Simulation summary

* monoclinic Cd3SnSe2Te2 (space group C2/m): DFT-PBEsol (remark: doubtful) density of states within about 0.2 eV of the Fermi energy 0.140 states/eV per atom
* β′-ZnAg (space group Pm-3m): DFT-r2SCAN density of states within about 0.2 eV of the Fermi energy 0.234 states/eV per atom, avg. Fermi velocity vF 14.69 10⁵ m/s
* rhombohedral Ga2PN (space group R3m): DFT-PBEsol density of states within about 0.2 eV of the Fermi energy 0.080 states/eV per atom
* cubic CrSi2 (space group Fm-3m): DFT-PBE density of states within about 0.2 eV of the Fermi energy 0.536 states/eV per atom, avg. Fermi velocity vF 5.737 10⁵ m/s, spin polarisation in the vicinity of the Fermi level 0.03 %, largest local spin magnetic moment μ_spin 2.963 μB, energy per atom referenced to the P6222 structure 484.6 meV per atom